DFT results

TiNbNi₄Al₂ (P4/mmm) was studied in PET-OMat-S (machine-learned potential), where its bulk elastic modulus equals 172 GPa.

ordered Ba₀.₅Sr₀.₅Ga₄ (C2/m) was studied in PET-MAD-S 1.6 (machine-learned potential), where its bulk elastic modulus equals 50 GPa.

Au₄Li (R3̄m) was studied in PET-MAD-S 1.6 (machine-learned potential), where its bulk elastic modulus equals 103 GPa.

Within SevenNet-l3i5 (machine-learned potential), Mn₂ZrTiO₆ (R3) is found to have a bulk elastic modulus of 147 GPa.